Computed values

WFeRu6 [No. 123] was studied in HSE (remark: not the ground state), where its magnetic moment equals 0.0 μB per atom.
Within r²SCAN, Sr4Cr2C [No. 141] (remark: not the ground state) is found to have a formation energy of 0.5 eV per atom.
La5Ag4Cd [P4/mmm] was studied in v2-sregTM, where its density of states within about 0.2 eV of the Fermi level equals 1.208 states/eV per atom.
Ta3Zr2Fe2 [C2/m] was studied in r²SCAN, where its lattice constant a equals 10.56 Å, its lattice constant b equals 3.131 Å, its lattice constant c equals 7.843 Å, its density equals 11.41 g/cm³, its mean distance to the nearest neighbour equals 2.492 Å and its β of the conventional cell equals 110.0 °.
Within HSE12, Co2Ru4Ni6Cu3 [No. 12] (uniaxial [010] strain of -0.75%) is found to have a theoretical band gap of 0.0 eV.
Within PBEsol+DMFT, RbCrVCl6 [No. 163] is found to have a largest lasting moment of a d shell in the paramagnet of 3.002 μB and a largest instantaneous moment of a d shell of 3.125 μB.
Ta2MoGe2Si4 [No. 5] (under an applied pressure of 3 GPa) was studied in PET-OMat-S (machine-learned potential), where its volume equals 15 Å³ per atom.
tetramanganese nitride (Mn4N) [No. 221] was studied in GGA-PBEsol (remark: doubtful), where its magnetic moment equals 0.3 μB per atom. When it is measured, the saturation moment per atom is 0.2 μB.
La2NiLiSn4 [Amm2] was studied in PET-OMat-S (machine-learned potential), where its formation energy equals -0.7 eV per atom.
Within r²SCAN, MgCrSi4O10 [No. 130] is found to have a formation energy of -2.8 eV per atom.
ZrCuAl [No. 74] was studied in GGA-PBEsol, where its elastic Debye temperature equals 441.6 K.
CrWF6 [No. 148] was studied in GGA-PBEsol (remark: doubtful), where its volume equals 14 Å³ per atom.
Within MS2, an isolated sheet of niobium disulfide (NbS2) (uniaxial strain of -1% in the sheet plane, transverse to the shortest primitive vector) is found to have a theoretical band gap of 0.0 eV.
Within GGA-PBEsol, Chevrel-phase NpMo6Se8 [No. 148] (+1.5% biaxial strain parallel to (0001), zero out-of-plane strain) is found to have a magnetic moment of 0.2 μB per atom.
ZrSnS2Te2 [No. 164] was studied in rev-vdW-DF2, where its formation energy equals -0.8 eV per atom.
K2ScInO4 [No. 187] (-1% isotropic strain within the (0001) plane) was studied in GGA-PBEsol, where its electron effective mass equals 0.50 electron masses.